DFT results

La1 Mg1 Pt1 [P31m], neutral V$_{Mg}$, 27-atom cell by rev-vdW-DF2 -> mean density of states in a window of roughly ±0.4 eV centred on E$_{F}$ 0.693 states/eV per atom